Calculated properties

| Compound | Space group | Case | Theory | Remark | Result |
|---|---|---|---|---|---|
| fully strained Al₀.₂₅Ga₀.₇₅As epilayer on GaAs(001) | - | Al atom (bonded to 1 Ga at 2.39 Å and 3 As at 2.46 to 2.47 Å; bonded to the added Ga; 3.5 Å into the Al0.25Ga0.75As from the interface) at Ga on As's site (charge -2; 5.0 Å into the Al0.25Ga0.75As from the interface) in a stack | HSE06 ΔSCF | atoms' shifts narrowly missed their lab check; one small model of the interface; the alloy is an ordered stand-in; the frozen core made Al's shifts 12% off in test molecules | Al 2p core-level shift relative to the mean binding energy inside defect-free Al₀.₂₅Ga₀.₇₅As -1.37 eV |
| monoclinic HfO2 | P21/c | Si on Hf's site next to interstitial Li, charge 0, spin 1/2, about C1 symmetry, nucleus: Li with 5 O at 1.90 to 2.21 Å, 1 Si at 2.36 Å and 4 Hf at 2.63 to 2.80 Å, part of the defect, 2.36 Å from the atom with the most spin | PBEsol on HSE06 geometries | this charge is never the stable one | a_iso(⁷Li) 23.6 MHz; axial component b of the ⁷Li hyperfine tensor (A∥ = A_iso + 2b) 5.08 MHz; CQ(⁷Li) -0.10 MHz; atomic spin population (Voronoi partitioning) 0.112 electrons |
| aqueous conversion of [HfF4(H2O)4] (dodecahedral, singlet) to [HfF4(H2O)2] (octahedral, singlet) | - | water gained or lost referenced to the liquid | PBE0-D3(BJ)/SMD//B3LYP-D4 with no outer waters | not checked against measurements | standard free energy change ΔG° at 25 °C -40.1 kJ mol⁻¹ |
| Ga vacancy near the interface of Si₃N₄ on polar Al₀.₂₅Ga₀.₇₅N | - | in Al₀.₂₅Ga₀.₇₅N, 3.9 Å from interface 2 (Al₀.₂₅Ga₀.₇₅N (0001̄), N face, against Si₃N₄), 4 N neighbours | hybrid DFT (HSE06) | one site in one model; the defect moves or rebonds away from this site | total spin moment in charge state +3 0.00 μB; shortest N···N separation across the vacancy, charge state +3 1.26 Å |
| cubic GaAs | - | Ptᵢ migration, path: the lowest for long-range travel, charge 0 | DFT (r2SCAN) | - | diffusion barrier 0.57 eV |
| Ru | Fm-3m | under a constant hydrostatic tension of 2 GPa, in tension along [100], other stresses relaxed, stress and strain counted from the hydrostatic state | DFT (r2SCAN) | past the first instability in r2SCAN | transverse strain ε_[010] under an applied tensile strain of 22.5% -4.9 %; transverse strain ε_[010] under an applied tensile strain of 25% -5.3 %; transverse strain ε_[010] under an applied tensile strain of 27.5% -5.8 %; transverse strain ε_[010] under an applied tensile strain of 30% -6.2 % |
| lone Nb ad-atom on Pt(111) | - | - | DFT-PBEsol | the same calculation in r2SCAN+rVV10 missed its lab check on barriers | lowest-barrier direction's hop activation energy 0.264 eV |
| amorphous Ga-Zn oxide (Ga:Zn = 1:1) | - | O atom (bonded to 2 Ga and 2 Zn; 3.10 Å from the defect) at an O vacancy (charge +2; the missing O was bonded to 1 Ga and 2 Zn; nearest metals Zn at 1.9 Å, Ga at 2.4 Å, Zn at 2.4 Å, Ga at 2.7 Å and Zn at 2.8 Å) | DFT (r2SCAN) | such values missed their lab check; a learned potential made the glass | ¹⁷O quadrupolar coupling constant C_Q -2.26 MHz; quadrupole asymmetry parameter η 0.84 |
| gas-phase dissociative ionization e⁻ + TiPh(OMe)3 → Ti(OMe)3⁺ + Ph + 2 e⁻ | - | - | r2SCAN-D4//ωB97X-D3(BJ) | not checked against measurements | thermochemical threshold Eth(0 K) 9.26 eV |
| atomic oxygen adsorbed on the Mo(110) surface with 1.7 preadsorbed acetylacetonate ligands per nm² | - | 1.75 nm² cell, acac: acetylacetonate | rev-vdW-DF2 | the search may have missed a lower arrangement of the layer | shortest O–Mo bond length between adsorbate and surface 2.05 Å |
| F-terminated bixbyite In₂O₃(111) (3.4 F nm⁻²) | - | top In atom (originally bonded to 3 O and 3 F) carrying 1 tfac (the surface has 1 F fewer; tfac = trifluoroacetylacetonate), 1.78 nm² surface cell | r2SCAN+rVV10 | a state may be metastable | Bader charge of the In atom 2.01 e; Q_Bader(ligands, total) -0.72 e; outward relaxation of the In atom 0.01 Å; shortest surface bond of the In atom 2.09 Å; remaining back-bond count of the In atom to the surface 5 |
| dissociation of adsorbed Al(CH₃)F into adsorbed AlF and CH₃ on the Al-terminated NiAl(100) surface | - | - | harmonic transition-state theory on rev-vdW-DF2 | this method missed its lab check on barriers | decadic logarithm of the forward rate coefficient in s⁻¹ at 200 °C 6.8; decadic logarithm of the forward rate coefficient in s⁻¹ at 300 °C 7.8; decadic logarithm of the forward rate coefficient in s⁻¹ at 400 °C 8.5; log10 of the backward rate constant in site⁻¹ s⁻¹ at 300 °C and unit coverages 4.8 |
| an α-In2Se3-type monolayer of GaInTe3 (Te-Ga-Te-In-Te from the bottom) | - | the polar form is the one with its fourfold metal below, in a form with sixfold metals and the middle anion centred (AbCaB), on the polar form's lattice | DFT-PBEsol | not checked against measurements; the gap closes away from the polar form, so it's sensitive to the k-mesh | energy relative to the polar form 354.03 meV per 5-atom cell |
| amorphous Ga-Zn-O with Ga:Zn = 2:1 | - | Zn atom (bonded to 3 O; to 4 O without the defect; 2.70 Å from the defect) at an O vacancy (charge +2; the missing O was bonded to 2 Ga and 2 Zn; nearest metals Ga at 2.2 Å, Zn at 2.4 Å, Ga at 2.4 Å, Zn at 2.7 Å and Zn at 2.8 Å) | DFT (r2SCAN) | such values missed their lab check; a learned potential made the glass | nuclear quadrupole coupling constant C_Q of ⁶⁷Zn 54.9 MHz; quadrupole asymmetry parameter η 0.05 |
| amorphous multicomponent oxide with In, Ga and Zn cations in a mole ratio of 1:3:6 | - | Ga atom (bonded to 4 O; 2.50 Å from the defect) at interstitial H (charge -1; as a hydroxyl; nearest metals Ga at 2.5 Å, Zn at 2.5 Å, In at 3.0 Å, In at 3.0 Å and Ga at 3.0 Å) | DFT (r2SCAN) | such values missed their lab check; a learned potential made the glass; it may ionize in a larger cell; metals trap two of the electrons, and in HSE06 such forms are almost never as stable as charge +1 | ⁷¹Ga quadrupole coupling constant (C_Q) -9.3 MHz; quadrupole asymmetry parameter η 0.76 |
| amorphous multicomponent oxide with In, Ga and Zn cations in a mole ratio of 2:1:2 | - | In atom (bonded to 6 O; 3.45 Å from the defect) at an O vacancy with one H 2.9 Å away (charge -1; as H on metal; the missing O was bonded to 2 Ga and 1 Zn; the metals nearest to the vacant site are In at 2.1 Å, In at 2.1 Å, Zn at 2.2 Å, Zn at 3.3 Å and Ga at 3.4 Å) | DFT (r2SCAN) | such values missed their lab check, which had only other elements; a learned potential made the glass; it may ionize in a larger cell; metals trap two of the electrons, and in HSE06 such forms are almost never as stable as charge +1; includes a lasting rearrangement of the glass | ¹¹⁵In quadrupole coupling C_Q (eQV_zz/h) 66 MHz; quadrupole asymmetry parameter η 0.70 |
| hydroxylated monoclinic ZrO2(-111), with 4.5 bridging OH per nm² | - | reaction O-Zr(C5H5)(NMe2)2* → O-ZrH(C5H5)(NMe2)* + MeN=CH2 (β-hydride elimination; following O-H* + ZrCp(NMe2)3 → O-Zr(C5H5)(NMe2)2* + HNMe2; the grafted Zr is bonded to two O of the surface), 1.33 nm² cell | r2SCAN+rVV10 | - | change in zero-point energy on reaction to the separated products -0.20 eV |
| amorphous multicomponent oxide with In, Ga and Zn cations in a mole ratio of 1:1:2 | - | Ga atom (bonded to 4 O; 3.82 Å from the defect) at an O vacancy holding one H (charge -1; as H on metal; the missing O was bonded to 2 In and 2 Zn; nearest metals Zn at 1.7 Å, Zn at 2.0 Å, In at 2.1 Å, In at 2.1 Å and In at 3.1 Å) | DFT (r2SCAN) | such values missed their lab check; a learned potential made the glass; it may ionize in a larger cell; metals trap two of the electrons, and in HSE06 such forms are almost never as stable as charge +1 | ⁷¹Ga quadrupole coupling constant (C_Q) 15.2 MHz; quadrupole asymmetry parameter η 0.79 |
| CoSi | P2₁3, cubic | V_Co–N complex, N coordination: 3 Si + 1 Co | DFT (r2SCAN) | - | nearest N–Si separation 1.74 Å; nearest N–Co separation 1.94 Å; d(N–V_Co) with the vacancy at the nearest ideal Co site 1.09 Å |
| a shorted capacitor of polar (Pca21) HfO2 (001) between Mo(110) electrodes | - | 8 cation planes thick, bcc Mo strained to fit the film, abrupt single-domain model, polarization counted from cubic fluorite, with 1 O removed for each outermost cation at its top interface, polarized away from the top interface | HSE06 band edges on the r2SCAN+rVV10 line-up | this method missed its lab check | electron injection barrier at the electrode from which the polarization points away 2.08 eV; electron SBH at the interface on the head side of the polarization vector 2.81 eV; hole injection barrier at the electrode from which the polarization points away 4.10 eV; Φp (P pointing toward the interface) 3.36 eV |
| dissociative (e,2e) ionization of gas-phase WCl₅(NH₂) to NH₂⁺ and neutral WCl₅ | - | - | CCSD(T)//ωB97X-D3(BJ) | not checked against measurements; some of this molecule's thresholds have a large triples correction | thermochemical threshold Eth(0 K) 13.48 eV |
| [Co(C₅HF₆O₂)(H₂O)₄]+ (solvent: water) | - | octahedral, quartet, ligand bound by 2 carbonyl O; ligand, in any protonation state: hexafluoroacetylacetonate | B3LYP-D4/C-PCM with no outer waters | - | Co–O bond length to the ligand's carbonyl group 2.060 Å; shortest Co–OH2 bond length 2.119 Å; longest Co–OH2 bond length 2.143 Å |
| α-cristobalite SiO₂(101) with a single-silanol density of 4.9 nm⁻² | - | reaction O-AlBr2* + H2O → O-AlBr(OH)* + HBr (co-reactant's ligand exchange; following O-H* + AlBr3 → O-AlBr2* + HBr; the grafted Al is bonded to one O and one OH of the surface), 1.63 nm² supercell | HSE06-D3(BJ)//r2SCAN+rVV10 | not checked against measurements | reaction energy from separated reactants to separated products 0.65 eV; ΔE_rxn (separated reactants → separated products, best site found) 0.20 eV |
| 4H-SiC | - | B(Si)-Mg(Si), 4H polytype, charge 0, spin 3/2, on the quasi-cubic site of Si and the quasi-cubic site of Si, about C1 symmetry, nucleus: Mg with 4 C at 2.12 to 2.16 Å, part of the defect, 2.12 Å from the atom with the most spin | DD-PBE0 on HSE06 geometries | the ground state is unsure | atomic spin population (Voronoi partitioning) 0.150 electrons |
| sapphire (Al₂O₃) | - | Cl(O)-N(O), charge +1, spin 1/2, about C1 symmetry, nucleus: Al with 5 O at 1.85 to 2.00 Å and 1 N at 1.91 Å, 1.91 Å from the atom with the most spin | hybrid DFT (HSE06) | - | ²⁷Al quadrupolar coupling constant -5.52 MHz; η 0.66; atomic spin population (Voronoi partitioning) 0.003 electrons; integrated s spin density inside the atomic PAW sphere -0.002 electrons; spin-up minus spin-down p occupation in the atom's PAW sphere -0.002 electrons; d-projected spin magnetization within the atom's PAW sphere 0.002 electrons |
| Si | Fd-3m | interstitial Mn at the perfect 60° dislocation, Burgers vector 1/2⟨110⟩, line along ⟨110⟩, glide plane (111), core structure: glide set, with a 5/7 ring and its core atoms paired along the line, one defect per 15.4 Å of line | DFT (r2SCAN) | this method missed its lab check | defect–dislocation interaction energy, attraction counted as positive, Fermi energy 0.21 eV above the valence band edge 0.59 eV; defect–dislocation interaction energy, attraction counted as positive, Fermi energy 0.34 eV above the valence band edge 0.59 eV |
| amorphous multicomponent oxide with In, Ga and Zn cations in a mole ratio of 1:1:4 | - | Ga atom (bonded to 4 O; 3.86 Å from the defect) (the lower in shift of 2 such) at an O vacancy with one H 3.0 Å away (charge -1; as H on metal; the missing O was bonded to 1 In and 2 Zn; the metals nearest to the vacant site are In at 1.5 Å, Zn at 1.7 Å, Zn at 2.6 Å, Ga at 3.1 Å and Zn at 3.1 Å) | DFT (r2SCAN) | not checked against measurements; a learned potential made the glass; metals trap two of the electrons, and in HSE06 such forms are almost never as stable as charge +1; without the cell's charged background, about 0.2 eV higher per unit of positive charge; with the core hole its sign may differ | initial-state ΔBE(Ga 1s) vs. the Ga mean in the defect-free film -0.20 eV; initial-state gallium 1s core-electron binding energy minus that of the same atom without the defect 0.03 eV |
| HfZrO₄ | Pc, monoclinic | Al(Zr)-W(Hf), polar orthorhombic phase, Hf and Zr in alternate (001) planes, charge 0, spin 1/2, about C1 symmetry, nucleus: Al with 5 O at 1.81 to 2.06 Å, part of the defect, 3.86 Å from the atom with the most spin | r2SCAN on HSE06 geometries | - | ²⁷Al quadrupolar coupling constant 6.59 MHz; atomic spin population (Voronoi partitioning) 0.000 electrons |
| adsorbed PH₃ on clean IrO₂(110) | - | molecular adsorption, coverage 0.83 nm⁻² | rev-vdW-DF2 | the thin slab distorts; at best metastable, as a reacted form is lower in r2SCAN+rVV10 | shortest bond from adsorbate P to surface Ir 2.27 Å |
| H interstitial in an amorphous In-Ge mixed oxide (In:Ge = 5:1 by moles of metal) | - | H in a hydroxyl, charge state q = -1, hydroxyl O attached to Ge at 1.80 Å and to In at 2.33 Å, next O 2.28 Å from this H | DFT (r2SCAN) | a learned potential made the glass; this method's wavenumbers just missed their lab check | ω(O-H), harmonic stretch 3651 cm^-1; d(O–H) 0.972 Å; H Bader charge 0.64 e |
| (Ca, Ti)-codoped w-GaN with Ca on 8.33% and Ti on 8.33% of cation sites | - | (0001) film, 0% biaxial strain, one Ga₄₀Ca₄Ti₄N₄₈ SQS, single-domain | r2SCAN+rVV10 | - | clamped-ion term e33^(0) -0.88 C/m²; e33, ionic part 2.03 C/m²; C33 (clamped-ion) 408 GPa |
| a parallel bilayer of MoSi2N4 sliding from AbBcBbA BcCaCcB to AbBcBbA CaAbAaC stacking | - | at +2% biaxial strain, sites lettered from the bottom, anions in capitals | optB86b-vdW | not checked against measurements; this method probably binds layers somewhat too strongly | interlayer BE 26.82 meV Å⁻²; potential energy barrier for sliding one layer over the other 13.72 meV per unit cell; sliding barrier per area ΔE/A 1.807 meV Å⁻² |